1. tetragonal Bi1 O1 Y1 in P4/nmm: r²SCAN+rVV10 crystallographic density D_x 7.80 g/cm³, formation energy ΔE_cp relative to the most competing phases 40 meV atom⁻¹, cohesion energy 5.70 eV atom⁻¹, DOS at the Fermi level 0.18 per eV per atom
2. monoclinic Mn1 O5 Sr3 in P2₁/m: r²SCAN+U net magnetic moment μ 0.0 μB per atom
3. orthorhombic Pt4 Th1 Zr3 in Pmc2₁: DFT (r2SCAN) crystallographic density D_x 13.02 g/cm³, formation energy ΔE_cp relative to the most competing phases 33 meV atom⁻¹, cohesion energy 6.92 eV atom⁻¹, DOS at the Fermi level 0.46 per eV per atom
4. triclinic N2 Nb5 in P1̄: DFT (r2SCAN) crystallographic density D_x 8.24 g/cm³, formation energy ΔE_cp relative to the most competing phases 14 meV atom⁻¹, cohesion energy 6.85 eV atom⁻¹, DOS at the Fermi level 0.48 per eV per atom
5. monoclinic ordered Zr₀.₅Ti₀.₅O₂ in C2: r²SCAN+U enthalpy of formation -3.5 eV atom⁻¹; vs experiment: Zr0.5Ti0.5O2 (Pbcn): formation enthalpy = -3.4964 eV/atom (298 K)
6. Na2Ga2Te3 in R32: r²SCANh calculated band-gap energy 2.2 eV
7. (110)-oriented orthorhombic magnesium silicon nitride surface: DFT (r2SCAN) (remark: may be polar) surface energy γ 2.4 J m⁻²
8. monoclinic Ga1 Mo1 N5 Zr2 in C2/m: DFT (r2SCAN) largest site-resolved magnetic moment 0.36 Bohr magnetons, magnetization 0.00 T, unsigned degree of spin polarisation at E_F 0.00 %, E(lowest non-FM order) − E(FM) -23 meV per magnetic atom